Calculated properties

Within r2SCAN, Sc2Nb4Ga3C3 in C2/c is found to have a density of states at the Fermi level of 0.55 per eV per atom.